Crystal; Space group; Case; Functional; Remark; Result
dissociation step c-CH(O)CHCHCHCH(ad) → c-C5H5(ad) + O(ad) on molybdenum (321); -; -; r²SCAN+rVV10//rev-vdW-DF2; not checked against measurements; reaction energy E_rxn, non-interacting separate adsorbates -2.01 eV
α-Al2O3; R-3c, #167; Cu_{i}, charge 0, spin 1/2, about C1 symmetry, nucleus: Al with 5 O at 1.79 to 2.21 Å and 1 Cu at 2.12 Å, with the most spin; r²SCAN on HSE06 geometries; this charge is never the stable one; "²⁷Al quadrupolar coupling constant -18.7 MHz; spin-up minus spin-down electron count in the atom's Voronoi cell 0.237 electrons"
amorphous SiBCN with 8% H (modelled as Si28B24N54C8H10); -; reaction Si-N + H2O → Si-OH + H-N of one molecule with one Si-N bond, at one 1.71 Å bond picked as typical, with the attacked Si bonded to 3 N and 1 C, and the leaving N to 1 H and 2 Si at angles of 114° and 128° to the bond, in the product; r²SCAN+rVV10; "the glass is a bond-switching model; the attacked bond doesn't fully break"; "partial charge of the attacked silicon from Bader analysis 3.05 e; q_Bader(leaving N) -1.70 e; Bader charge on the O atom of the molecule -1.40 e; Bader charge of the transferred hydrogen 0.46 e"
(100)-oriented ZrN with a clean surface; -; "etch step *NH + HCl(g) → Cl (on 1 Zr) + *NH-H (HCl splitting its H-Cl bond; once the site has reacted with 1 HCl), 1.36 nm² surface cell"; r²SCAN+rVV10; -; "N-H separation at the saddle point (bond formed in the reaction) 1.66 Å; r(Cl-H) at the TS, bond broken 1.40 Å; ω_imag at the TS, lower bound on its absolute value 243 cm^-1"
aqueous cleavage of the Si-O bond of Si(OH)3-OAl(OH)3⁻ (a cluster model of a silicate of Al) by HF with H3O⁺; -; associative reaction path, 1 M etchant as a preformed complex, 3 added explicit waters; r²SCAN-D4/SMD//B3LYP-D4; "this method missed its lab check; includes the metal's uptake of water; the metal may hold too few waters; forms with a further bridge, which can be much lower, were left out"; "G_rel of the reactant complex (RC) at 25 °C, with the infinitely separated reactants set to zero -46.9 kJ mol⁻¹; G(TS1) − G(separated reactants) for Si–F formation at 25 °C 5.1 kJ mol⁻¹; G(first intermediate, adduct) − G(separated reactants) at 25 °C -7.3 kJ mol⁻¹; Gibbs free energy of the second intermediate (adduct) relative to the separated reactants at 25 °C -23.8 kJ mol⁻¹; ΔG(separated reactants → H-transfer TS3) at 25 °C -5.2 kJ mol⁻¹; free energy of adduct intermediate IM3 with respect to the isolated reactants at 25 °C -9.8 kJ mol⁻¹"
OH adsorbed on hydroxylated wurtzite ZnO(10-10), with 3.0 terminal OH, 3.0 bridging OH and 3.0 H2O per nm²; -; coverage 0.75 per nm², intact; r²SCAN+rVV10; "the gap nearly closes, so it's sensitive to the cell and method; at best metastable, as a reacted form is lower in r2SCAN+rVV10"; "q_ads (Bader, net) -0.54 e; change in vacuum level on adsorption 0.07 eV; absolute value of the Hirshfeld magnetic moment on the adsorbate 0.22 μB"
gaseous GeCl3(NMe2); -; name: trichloro(dimethylamino)germane; ωB97M-V//ωB97X-D3(BJ); -; "Cl 3p weight in the excess-electron MO of the relaxed anion 42 %; Ge 4s weight in the excess-electron MO of the relaxed anion 27 %; Ge 4p weight in the excess-electron MO of the relaxed anion 17 %; N 2p weight in the excess-electron MO of the relaxed anion 7 %; root-mean-square radius of the excess electron's orbital at the optimized anion geometry 2.2 Å"
amorphous SiO2 with 4.1 OH/nm²; -; "reaction O-H* + HfCp(NMe2)3 → O-Hf(C5H5)(NMe2)2* + HNMe2 (HfCp(NMe2)3 = (cyclopentadienyl)tris(dimethylamido)hafnium) at a full inhibitor layer of trimethoxy(propyl)silane (bound by Si(nPr)(OMe)3 + H* → SiC5H13O2* + CH4O; 2.8 per nm²), less one molecule per cell,, 1.45 nm² supercell"; ωB97M-V//r²SCAN+rVV10; "not checked against measurements; one patch of a glass that a learned potential made; the slab has a lower form"; reaction energy between isolated reactants and isolated products -0.85 eV
gas-phase reaction W(NtBu)2(NMe2)2 + NH3 → W(NtBu)2(NH2)(NMe2) + HNMe2; -; -; transition-state theory on r²SCAN-D4//PBE0-D3(BJ); "not checked against measurements; the barrier from the reactants' complex may be much higher"; "log10 of the effective first-order rate constant in s⁻¹ for 100 Pa of coreactant at 200 °C -3.3; log10 of the effective first-order rate constant in s⁻¹ for 100 Pa of coreactant at 300 °C -2.4; log10 of the effective first-order rate constant in s⁻¹ for 100 Pa of coreactant at 400 °C -1.8"
clean TiN (100) facet; -; "(1-ethyl-1,4-cyclohexadiene)(ethylbenzene)ruthenium adsorbed on a full inhibitor layer of butylphosphonic acid (bound by BuPO3H2 → PC4H10O3* + ½ H2; 5.6 per nm²), less one molecule per cell,, 1.78 nm² supercell"; optB88-vdW//r²SCAN+rVV10; "not checked against measurements; its electronic state is in doubt"; E_ads of the molecule (negative = bound) -0.78 eV
H-transfer step from adsorbed COH to the Ru(0001) surface, COH* → CO* + H*; -; -; harmonic transition-state theory on rev-vdW-DF2; this method missed its lab check on barriers; "log10 of the forward rate constant in s⁻¹ at 200 °C 3.8; log10 of the forward rate constant in s⁻¹ at 300 °C 5.3; log10 of the forward rate constant in s⁻¹ at 400 °C 6.5; log10 of the reverse reaction rate per site in s⁻¹ at unit coverages and 300 °C -2.2"
C2/m β-Ga2O3 with 8.33% Ce-for-Ga substitution (3.2×10²¹ dopants per cm³); -; ordered array of neutral impurities, 6 nearest-neighbor O, pure host's r2SCAN lattice, spin-orbit coupling neglected; DFT (r2SCAN); "not checked against measurements; dopant states pin the Fermi level, so the carrier count is an estimate"; "mean energy of the minority-spin Ce f level in the conduction band (above the valence band edge) 5.88 eV; bottom of the minority-spin Ce f level in the conduction band (above the valence band edge) 5.45 eV; top of the minority-spin Ce f level in the conduction band (above the valence band edge) 6.85 eV; filling of the minority-spin Ce f level in the conduction band 0.0 %; share on Ce of the minority-spin Ce f level in the conduction band 86 %"
ZnO (space group P63mc) with 2.08% Zr occupancy of the Zn sites (8.8×10²⁰ Zr atoms per cm³); -; periodic dopants in charge state q = 0, undoped lattice parameters from r2SCAN, w/o SOC; HSE06 on r²SCAN geometries; this method missed its lab check; "cc component of the optical mass tensor for undoped host bands rigidly filled to the same electron density 0.482 m0; rigid-band optical mass m*_opt perpendicular to c of the undoped crystal at matched electron density 0.501 m0"
the aqueous cleavage of the Si-O bond of Si(OH)3-OSiH3 (a cluster model of SiO2) by HF2⁻; -; 2 further explicit waters, etchant at 1 mol/L, associative path; ωB97M-V/C-PCM//B3LYP-D4; this method missed its lab check; ΔG of the product complex vs. separated reactants (25 °C) 4.7 kJ mol⁻¹
reaction cyclo[CH2CH2CH2CH2CH]* → cyclo[CH2CH2CH2CHCH]* + H* on Si-terminated HfSi(210) (axes b < c < a); -; -; r²SCAN+rVV10//rev-vdW-DF2; the same calculation in rev-vdW-DF2 missed its lab check; activation energy from the adsorbed reactant 0.46 eV
one N atom replacing one O atom in amorphous In-Ga-Zn oxide (In:Ga:Zn atomic ratio 1:1:2); -; O site, first coordination shell in the undefected structure: 2 Zn (1.92, 1.95 Å) + 1 In (2.11 Å); DD-PBE0; "a learned potential made the glass; not checked against measurements, and a related check on crystals missed; a single hole may be bound too weakly; one site in one model; includes a lasting rearrangement of the glass"; effective correlation energy U_eff -0.53 eV